First-principles data

clean molybdenum (110) surface, MoO2Cl2 adsorbed on a full inhibitor layer of benzaldehyde (bound by benzaldehyde → C7H5O* + ½ H2; 2.0 per nm²), slab cell with a surface area of 1.54 nm² by r²SCAN+rVV10 -> shortest distance from the molecule's O to the surface's Mo 2.05 Å, shortest distance from the molecule's Mo to an inhibitor's C 2.08 Å, height of the precursor's Mo above the undisturbed layer's top heavy atom 0.4 Å, net Bader charge of the adsorbed molecule -1.30 e